Simulation summary

Compound & Space group & Functional & Result \\
\hline
CrZn$_6$ & Fm$\bar{3}$m & r²SCAN & bare intraband plasma frequency ħω_p 4.24 eV; energy of the lowest plasmon mode 12.82 eV; localised surface plasmon Q factor (−ε$_1$/ε$_2$) for 633 nm light 0.11; solar absorptance of an opaque sample 36 %; T$_{lum}$ (film thickness 10 nm) 16 %; mean imaginary dielectric constant ε₂ due to interband transitions at wavelengths of 800 to 2500 nm 38 \\
MgTi$_8$O$_{16}$ & P1 & r2SCAN+U & average volume per atom 11.0 Å^3/atom \\
Mg$_2$NiO$_3$ & Immm & r2SCAN+U shifted to the HSE06 gap & zero-frequency electronic refractive index 1.83; high-frequency dielectric constant 3.35; optical constant n at 589 nm 1.86; birefringence in the long-wavelength limit 0.046; birefringence (λ = 589 nm) 0.056; Abbe's number 43 \\
gallium monoxide & Immm & r2SCAN shifted to the HSE06 gap & index of refraction along a at a wavelength of 589 nm 2.08; RI at 589 nm (along b) 2.06; refractive index along the c axis at 589 nm 2.23 \\
RbK2GdNb2O8 & #164 & r²SCAN & Nb–O nearest-neighbor distance 1.79 Å; Gd–O nearest-neighbor distance 2.29 Å; K–O nearest-neighbor distance 2.52 Å; Rb–O nearest-neighbor distance 3.08 Å \\
NaScB14 & Imma & r²SCAN & heat of formation -0.27 eV/atom \\
HfIr$_2$Au & P4/mmm & r²SCAN & average volume of hafnium atoms by Bader partitioning 11.3 Å^3; average volume of iridium atoms by Bader partitioning 17.8 Å^3; average volume of gold atoms by Bader partitioning 17.1 Å^3 \\
Ca$_2$Cu$_2$Si$_3$ & Cmcm & r²SCAN & 3d orbital population per Cu atom (occupied states) 9.7; Cu 3d-band center vs. E$_F$ (occupied states) -3.19 eV; 3p orbital population per Si atom (occupied states) 3.5; Si 3p-band center vs. E$_F$ (occupied states) -2.85 eV \\
YbMgPd & Pnma & r²SCAN & small-sphere absorption in water over the 400–700 nm range 25 μm²/μm³; small-sphere absorption in water over the 700–1350 nm range 4.4 μm²/μm³ \\
GdCrIrO6 & P-31c & r2SCAN+U & average volume of gadolinium atoms by Bader partitioning 14.9 Å^3; average volume of chromium atoms by Bader partitioning 7.3 Å^3; average volume of iridium atoms by Bader partitioning 10.8 Å^3; average volume of oxygen atoms by Bader partitioning 12.9 Å^3 \\
Cs$_2$Hg$_5$ & C2/m & r²SCAN & heat of formation -0.27 eV/atom \\
CsRbTc$_2$O$_8$ & R$\bar{3}$m & r²SCAN & basal-plane hole effective mass 13 m_0; effective mass of holes in the c direction 4.2 m_0 \\
TiAu$_2$Zn & Fm$\bar{3}$m & r²SCAN & 3d orbital population per Ti atom (occupied states) 3.1; Ti 3d-band center vs. E$_F$ (occupied states) -2.08 eV; 5d orbital population per Au atom (occupied states) 9.6; Au 5d-band center vs. E$_F$ (occupied states) -5.21 eV; 3d orbital population per Zn atom (occupied states) 10; Zn 3d-band center vs. E$_F$ (occupied states) -7.67 eV \\
Sc2ZrNi4Ge4 & Immm & r²SCAN & Re(ε) at 633 nm 6.7; dielectric loss factor ε″ at 633 nm wavelength 19 \\
KMnSn$_3$O$_8$ & Cm & r2SCAN+U & VB effective density of states at 300 K 2.6e+20 cm⁻³; valence-band separation E$_{v1}$ − E$_{v2}$ within the VBM spin channel 2.08 eV; splitting between the highest spin-up and highest spin-down valence states 2.20 eV \\
MgFe2Cr3O8 & Cm & r2SCAN+U & hull distance 11 meV atom⁻¹; density 4.71 g/cm3 \\
LiYb2F7 & Cmm2 & HSE06 & calculated smallest direct band-gap energy E$_g$,dir 6.67 eV \\
Ca$_3$Ag$_8$Zn$_3$ & Immm & r²SCAN & bare intraband plasma frequency ħω_p 4.98 eV; minimum unscreened plasma energy over polarizations 4.62 eV; energy of the lowest plasmon mode 8.33 eV; localised surface plasmon Q factor (−ε$_1$/ε$_2$) for 633 nm light 1.9; solar absorptance of an opaque sample 19 %; T$_{lum}$ (film thickness 10 nm) 38 % \\
Tl$_4$PoSe$_4$ & C2/m & r²SCAN & non-SOC r2SCAN band gap 0.22 eV \\
CuScSnTe$_3$ & P2$_1$/m & r2SCAN+rVV10 shifted to the HSE06 gap & zero-frequency electronic refractive index 3.82; high-frequency dielectric constant 14.6; optical constant n at 589 nm 5.32; birefringence in the long-wavelength limit 0.305; birefringence (λ = 589 nm) 0.618; energy at which direct absorption first reaches 1 per micrometre 1.65 eV \\
Sc4Bi2SbAs & P2/m & r2SCAN+rVV10 & density of states at the Fermi level 0.16 per eV per atom \\
CaPtIn$_4$ & Cmcm & r²SCAN & DOS at E$_F$ with SOC 0.30 per eV per atom \\
K2SrPuBr6 & P21/c & r2SCAN+U & modulus of the Pu atomic spin moment with SO coupling 5.44 μB; total spin magnetization with SOC 5.87 μB per formula unit \\
USi3 & Pm-3m & r²SCAN & CIE L* 81; CIELAB a* (+ red, − green) 0.00; b* coordinate in CIELAB colour space 2; CIE 1976 a,b chroma 2 \\